DFT results

| compound | symmetry | system | functional | remark | result |
|---|---|---|---|---|---|
| clean Si(100)-p(2×2) with buckled dimers | - | B atom (in C2H6B; bonded to 2 C, and to Si of the surface) of reacted BMe3 (split into C2H6B (on Si) and CH3 (on Si)), adsorbed at a surface density of 0.85 × 10¹⁴ per cm² | r2SCAN+rVV10 | other products may be lower | r(B-C) 1.56 angstrom; B(adsorbate)-Si(surface) bond distance 2.03 angstrom; vertical position with respect to the top non-H surface atom prior to adsorption 1.7 angstrom |
| N on O's site in amorphous In-Ga-Zn oxide (In:Ga:Zn = 4:2:3) | - | at an O site originally bonded to Zn at 1.94 Å, In at 2.12 Å, In at 2.24 Å, In at 2.28 Å, Fermi level at the conduction band minimum, against ½N2 and ½O2 | HISS | a learned potential made the glass; not checked against measurements, and a related check on crystals missed; one site in one model | energy of formation for charge state +1 5.96 eV; energy of formation for charge state -1 3.60 eV |
| gas-phase reaction MoOBr3 → MoBr3 + O | - | - | a collision-limit estimate on PBE0-D3(BJ) | not checked against measurements | maximum possible log10 k∞ at 200 °C, k∞ in s⁻¹ -46.3; maximum possible log10 k∞ at 300 °C, k∞ in s⁻¹ -35.3; maximum possible log10 k∞ at 400 °C, k∞ in s⁻¹ -27.6 |
| pseudomorphic Pt on clean Ti-terminated TiN(111) | - | - | RPBE | the same calculation in r2SCAN+rVV10 missed its lab check on wetting; the slab's magnetism may be an artefact | ΔE per atom for adding monolayer 1 from unstrained bulk metal (< 0 for wetting) -1.43 eV; formation energy per atom of monolayer 2 relative to the unstrained bulk metal 0.36 eV; formation energy per atom of monolayer 3 relative to the unstrained bulk metal 0.24 eV; Δγ = (EML/sub − E_sub − N E_bulk)/A -2.97 J/m^2; per-atom atomization energy of the first adsorbed monolayer, to free atoms and the bare substrate 6.26 eV |
| Heusler Cu2HfAl | - | DFT-r2SCAN optimised crystal structure | r2SCAN | - | ballistic-limit conductance per cross-sectional area, current crossing the (001) plane 0.589 ×10¹⁵ S/m²; ballistic-limit conductance per cross-sectional area, current crossing the (110) plane 0.629 ×10¹⁵ S/m²; ballistic-limit conductance per cross-sectional area, current crossing the (111) plane 0.672 ×10¹⁵ S/m² |
| first transition state in the wet etching of SiCN by F⁻(aq), modeled as Si-N bond breaking in the Si(CH3)2(NH2)-NHSiH3 cluster | - | 3 further explicit waters, etchant at 1 mol/L, associative path; at this point: Si-F forms | ωB97M-V/SMD//B3LYP-D4 | - | Wiberg bond order (WBO) of the silicon–nitrogen bond to the leaving group 0.63; central Si atomic charge (IAO) 1.58 e; IAO charge on the leaving N -1.16 e; Wiberg bond index of the forming Si–F bond 0.20 |
| amorphous SiO2 with a methylated surface, used as a model of SiOCH, having 2.8 Si-CH3 and 1.4 OH per square nanometer | - | FC6H4NH2 adsorbed, slab cell with a surface area of 1.45 nm² | transition-state theory on ωB97M-V//r2SCAN+rVV10 | not checked against measurements; one patch of a glass that a learned potential made; the slab may have a lower form | Arrhenius desorption activation energy of the intact molecule at 250 °C 0.88 eV; 150 °C rate constant for desorption as the intact molecule, as log10(k/s⁻¹) 7.2; 250 °C rate constant for desorption as the intact molecule, as log10(k/s⁻¹) 9.3; 350 °C rate constant for desorption as the intact molecule, as log10(k/s⁻¹) 10.6; 450 °C rate constant for desorption as the intact molecule, as log10(k/s⁻¹) 11.6 |
| H loss from cyclic CH2CH2CH2CHCH* to cyclic CH2CH2CHCHCH* and adsorbed H on Al-terminated Al3Ti(110) | - | - | RPBE//rev-vdW-DF2 | the reactant is unbound in this method, so this means little | forward activation barrier from the adsorbed reactant 1.33 eV |
| loss of one H atom from adsorbed CH3CCH to the surface, forming CH3CC* and H*, on Si-terminated TaSi2(10-12) | - | - | RPBE//rev-vdW-DF2 | not checked against measurements | reaction energy E_rxn, non-interacting separate adsorbates 0.08 eV |
| gaseous TiO(OH) | - | name: hydroxooxotitanium | ωB97M-V//ωB97X-D3(BJ) | - | Ti 3d character of the orbital vacated on vertical ionization 86 %; O 2p character of the orbital vacated on vertical ionization 6 %; weight of the vertical-ionisation hole orbital outside the span of the occupied free-atom shells 6 %; root-mean-square radius of the orbital emptied on vertical ionisation 1.1 angstrom |
| NF3 adsorbed on amorphous Al2O3 (F: 7.2 nm⁻²) | - | coverage 0.90 per nm², reacted: split into NO (with O from the surface, unbound) and 3 × F (on Al), 3 F-N bonds opened | r2SCAN+rVV10 | not checked against measurements; one small patch, and a learned potential made the glass; the surface is metastable, as it has a lower form; other products may be lower | reactive adsorption energy from the gas (negative if exothermic) -4.83 eV |
| am-InGaZnO4 | - | O atom (bonded to 1 In, 1 Ga and 1 Zn; 3.45 Å from the defect) at an O vacancy (charge +2; the missing O was bonded to 1 Ga and 2 Zn; nearest metals Zn at 2.6 Å, Zn at 2.8 Å, Zn at 2.9 Å, Ga at 2.9 Å and Ga at 3.5 Å) | r2SCAN | not checked against measurements; a learned potential made the glass; without the cell's charged background, about 0.2 eV higher per unit of positive charge; with the core hole its sign may differ | initial-state O 1s core-level shift (CLS) from the mean O binding energy in the defect-free film 0.21 eV; initial-state contribution to the O 1s binding energy shift, referenced to the same atom with no defect present 0.12 eV |
| surface reaction MoO2Br2_ads → MoOBr2_ads + O_ads on Mo(110) with 6.2 × 10¹⁴ cm⁻² of preadsorbed O | - | lateral cell area: 1.12 nm² | harmonic transition-state theory on RPBE//rev-vdW-DF2 | the layer rearranges into a higher form than its reference, and a lower one may exist; may be too fast, as any rise to the separated fragments isn't counted | base-10 logarithm of the reaction probability per incident gas molecule at 300 °C, if not blocked by the layer 0.0 |
| amorphous Zn2SiO4 | - | reaction Si-O + HF → Si-F + H-O of one molecule with one Si-O bond, at one 1.6 Å bond picked for a low transition state, with the attacked Si bonded to 4 O, and the leaving O to 1 Si and 1 Zn at an angle of 109° to the bond, in the product | r2SCAN+rVV10 | a learned potential made the glass; other bonds change too | d(Si–O) between the attacked and leaving atoms 2.89 angstrom; r(Si_attacked–F_molecule) 1.62 angstrom; separation between the incoming molecule's F and the transferred H 2.25 angstrom; interatomic distance between the departing O and the migrating H 0.99 angstrom |
| gas-phase fragmentation of the ZrCl2Br2⁻ anion to ZrCl2Br⁻ and atomic bromine | - | - | ωB97M-V//ωB97X-D3(BJ) | not checked against measurements; a ground state's spin is unsure; spin-contaminated | ΔE_diss(0 K) 4.44 eV |
| am-In2O3 | - | In atom (bonded to 5 O; 3.54 Å from the defect) at interstitial H (charge -1; as a hydroxyl; nearest metals In at 2.6 Å, In at 2.7 Å, In at 3.0 Å, In at 3.1 Å and In at 3.2 Å) | r2SCAN | such values missed their lab check, which had only other elements; a learned potential made the glass; it may ionize in a larger cell; metals trap two of the electrons, and in HSE06 such forms are almost never as stable as charge +1; includes a lasting rearrangement of the glass | ¹¹⁵In C_Q 123 MHz; asymmetry parameter of the nuclear quadrupole interaction 0.42 |
| SiO2/Si(001) (model 2) | - | Si dangling bond (backed by three Si, a centre of the Pb family) near the interface, 1.1 Å into the Si from interface 1, total charge 0, reaction: Si-H → H in one of that atom's back bonds | HSE06 + transition-state theory with a kT/h prefactor | one path at one site in one model; this method missed its lab check | decadic logarithm of the forward rate constant in 1/s, corrected for zero-point energy, at 125 °C -8.1; decadic logarithm of the forward rate constant in 1/s, corrected for zero-point energy, at 400 °C 0.7; log10(k_reverse [s⁻¹]) at 125 °C, incl. ZPE 10.2; log10(k_reverse [s⁻¹]) at 400 °C, incl. ZPE 11.6 |
| pristine β-Si3N4(0001) | - | band of the antisymmetric deformation of CH3 bonded to N (the lower in wavenumber of 2 such; one mode per cell) at the reacting site after the step Hf(NEtMe)4 → Hf(NEtMe)3* + NEtMe*, A_cell = 1.5 nm² | rev-vdW-DF2 | such values missed their lab check in r2SCAN+rVV10; the product may have lower forms | harm. freq. 1362 cm⁻¹ |
| excess Ba atom dissolved in methylated organosilicate (SiCOH), one –CH3 per Si | - | net charge +2, Fermi energy at midgap, cell average over ground-state sites | r2SCAN+rVV10 on r2SCAN geometries | not checked against measurements; the glass is a bond-switching model | solution energy with bulk barium as the reference state -1.39 eV; incorporation energy relative to an isolated Ba atom -3.58 eV |
| reaction La(SH)2(g) + e⁻ → La(SH)⁺(g) + SH(g) + 2e⁻ | - | - | ωB97M-V//ωB97X-D3(BJ) | not checked against measurements | thermochemical threshold at 0 K 9.33 eV |
| an isolated pair of neutral Co and Zr atoms | - | lowest electronic state found, relative to the separate atoms | scalar-relativistic r2SCAN | not checked against measurements | interatomic potential at 0.6 Å 969.2 eV; interatomic potential at 0.7 Å 529.8 eV; interatomic potential at 0.8 Å 291.5 eV |
| lutetium-doped wurtzite Al0.67Sc0.33N (4.17% of cation sites) | - | no applied stress, one SQS realization with cell contents Al30Sc16Lu2N48 | PBEsol | not checked against measurements | cell parameter a 3.299 angstrom; c-axis lattice constant 4.967 angstrom |
| clean monoclinic HfO2(001) | - | ordered monolayer of the thiol C12H23F3S (R-SH → RS* + H*, R = 12,12,12-trifluorododecyl, H* on a surface anion), grafting density 2.53 molecules/nm², 2 per simulation cell | rev-vdW-DF2 | not checked against measurements; includes a rearrangement of the surface | reaction energy per molecule relative to the uncoated surface and gas-phase molecules (negative = favorable) -2.48 eV; grafting energy per unit area from the vapour onto the ungrafted surface (negative = favourable) -6.3 eV/nm² |
| amorphous SiOCN with 11 at.% H (Si40O40N18C10H14 model) | - | one HCl molecule, at one cell's bottleneck, in a ring of 9 Si, 2 C, 4 N and 3 O atoms, centred 1.8 Å from the nearest atom of the undisturbed glass, closest contact H to H 1.91 Å | r2SCAN on r2SCAN+rVV10 geometries | not checked against measurements; the glass is a bond-switching model; for the intact gas, which may also react with the glass | activation energy for permeation, from the gas phase to the top of the easiest path through the glass 1.37 eV; activation energy for diffusion, from the most stable site to the top of the easiest path through the glass 1.67 eV |
| clean (110) facet of W | - | reaction HfCp(NMe2)3 → C11H22HfN3* + H* (by C-H scission; HfCp(NMe2)3 = (cyclopentadienyl)tris(dimethylamido)hafnium) at a full inhibitor layer of bis(dimethylamino)dimethylsilane (bound by SiMe2(NMe2)2 → SiC4H12N* + C2H6N*; 1.3 per nm²), 1.48 nm² slab cell, gas phase at 10 Pa | transition-state theory on optB88-vdW//r2SCAN+rVV10 | not checked against measurements; the inhibitors move aside, over an unknown barrier; with estimated vibrations | Ea(from adsorbed state, 250 °C) in the Arrhenius rate law 1.37 eV; log10(k/s⁻¹) from the adsorbed state at 250 °C -5.0; log kb (base 10, backward reaction, s⁻¹) at 250 °C 5.2; log10 of the reactive sticking coefficient at 250 °C -16.5 |
| reaction of HF with Si(GeH3)F2–GeH3 (model compound for SiGe) that cleaves the Si–Ge linkage in aqueous solution | - | plus 3 explicit H2O, etchant conc. 1 M, proceeding associatively | ωB97M-V/SMD//B3LYP-D4 | this method missed its lab check | G(reactant complex) − G(separated reactants) at 25 °C 25.9 kJ mol⁻¹; Gibbs free energy difference ΔG at 25 °C of transition state 1 (Si-F formation accompanied by H transfer) with respect to the sum of the isolated reactants 29.6 kJ mol⁻¹; ΔG for forming the first intermediate, an adduct, from the separate reactants at 25 °C 17.4 kJ mol⁻¹; Gibbs energy at 25 °C of the second transition state, where the silicon–germanium bond breaks, referenced to infinitely separated reactants 62.0 kJ mol⁻¹; relative Gibbs energy ΔG of INT2 (bond cleaved, incoming group bound to the central atom, 25 °C, separated reactants as zero) 55.7 kJ mol⁻¹; G(product complex) − G(separated reactants) at 25 °C -78.0 kJ mol⁻¹ |
| gas-phase dissociation Si(iPr)3 → Si(iPr)2 + iPr | - | - | ωB97M-V//ωB97X-D3(BJ) | not checked against measurements | D_0 2.23 eV |
| CH3NC(CH3)NC(ads) → CH2NC(CH3)NC(ads) + H(ads) on the Ni(111) surface | - | - | r2SCAN+rVV10//rev-vdW-DF2 | not checked against measurements | reaction energy E_rxn, non-interacting separate adsorbates 0.16 eV |
| N2* → 2 N* on Al/Ni-terminated NiAl(110) | - | - | RPBE//rev-vdW-DF2 | not checked against measurements | reaction energy E_rxn, non-interacting separate adsorbates 0.04 eV |
| H-terminated AlN(000-1) | - | reaction SiH4(g) + H* → SiH3* + H2(g) (exchange with a surface group; the molecule's H atom bonds to the surface group's H atom, and the rest of the molecule stays on the surface) at a surface N atom, H on 3 of every 4 surface atoms, 1.00 nm² slab cell | rev-vdW-DF2//r2SCAN+rVV10 | not checked against measurements | binding energy before reaction (negative if bound) -0.33 eV; energy change on going from the separated reactants to the separated products -0.28 eV; reaction energy to the adsorbed product state, referenced to the separated reactants, before desorption -0.38 eV; desorption energy E_des (gaseous product) 0.10 eV |
| hafnium(III) nitride | Fm-3m | randomly distributed N vacancies, 2.9 defects per 100 lattice sites, i.e. 6% of the N sublattice | r2SCAN on PBEsol geometries | - | approximate relative contribution of hafnium to the PDOS at EF 84 %; approximate relative contribution of nitrogen to the PDOS at EF 16 % |
| NH3/Si0.5Ge0.5(100)-p(2×2), bare surface, buckled dimers | - | coverage 0.82 × 10¹⁴ cm⁻², molecular state | ωB97M-V//r2SCAN+rVV10 | the same calculation in r2SCAN+rVV10 missed its lab check; one random arrangement of the alloy | adsorption energy, negative when adsorption is favourable -1.66 eV |